First-principles data

According to RPBE on r²SCAN+rVV10 geometries, a zero-bias MIM junction of FE Hf₀.₅Zr₀.₅O₂(001) (Pca2_1) with Mo(110) on both sides (8 cation planes thick, ordered alloy, bcc Mo strained to fit the film, abrupt single-domain model, polarization counted from cubic fluorite, with Mo in place of all the outermost cations and 1 O added for each outermost cation at its top interface, at the bottom electrode) (remark: the same calculation in r2SCAN+rVV10 missed its lab check; sensitive to spin; includes any change in the interface's bonding) has a ΔφBn on switching P from pointing toward the electrode to pointing away from it of 0.22 eV.
According to LDA on r²SCAN+rVV10 geometries, a parallel-plate capacitor of wurtzite-type Al₀.₆₇Sc₀.₃₃N(0001) with both Pt(111) plates grounded (8 cation planes thick, ordered alloy with zigzag chains of the rarer cation, fcc Pt strained to fit the film, abrupt single-domain model, with Hf in place of all the outermost cations at its top interface, at the bottom electrode) (remark: the same calculation in r2SCAN+rVV10 missed its lab check; includes any change in the interface's bonding) has a ΔφBn on switching P from pointing toward the electrode to pointing away from it of -0.30 eV.
According to LDA on r²SCAN+rVV10 geometries, a shorted capacitor of polar (Pca21) ZrO2 (001) between Ti-ended TiN(111) electrodes (8 cation planes thick, rock-salt TiN strained to fit the film, abrupt single-domain model, polarization counted from cubic fluorite, with 1/2 N added for each outermost cation at its top interface, at the bottom electrode) (remark: the same calculation in r2SCAN+rVV10 missed its lab check; a band edge is near the Fermi level in r2SCAN+rVV10, so carriers may spill into the film; electrons in the film probably pin an interface's barrier; includes any change in the interface's bonding) has a ΔφBn on switching P from pointing toward the electrode to pointing away from it of 0.52 eV.
According to LDA on r²SCAN+rVV10 geometries, a shorted capacitor of polar (Pca21) Hf0.5Zr0.5O2 (001) between W(110) electrodes (8 cation planes thick, ordered alloy, bcc W strained to fit the film, abrupt single-domain model, polarization counted from cubic fluorite, with 1 O added for each outermost cation at its top interface, at the bottom electrode) (remark: the same calculation in r2SCAN+rVV10 missed its lab check; includes any change in the interface's bonding) has a ΔφBn on switching P from pointing toward the electrode to pointing away from it of -0.50 eV.
According to RPBE on r²SCAN+rVV10 geometries, a shorted capacitor of polar (Pca21) Hf0.5Zr0.5O2 (001) between Ti-ended TiN(111) electrodes (8 cation planes thick, ordered alloy, rock-salt TiN strained to fit the film, abrupt single-domain model, polarization counted from cubic fluorite, with 1 O removed for each outermost cation at its top interface, at the bottom electrode) (remark: the same calculation in r2SCAN+rVV10 missed its lab check; a band edge is near the Fermi level in r2SCAN+rVV10, so carriers may spill into the film; electrons in the film probably pin an interface's barrier; includes any change in the interface's bonding) has a ΔφBn on switching P from pointing toward the electrode to pointing away from it of 0.38 eV.